Computed values

| Crystal | Case | Method | Computed gap between filled and empty levels [eV] |
|---|---|---|---|
| m-LaNbO<sub>4</sub> | substitutional silver impurity at the niobium site, 1 in 4 | r2SCAN50 | 5.548 |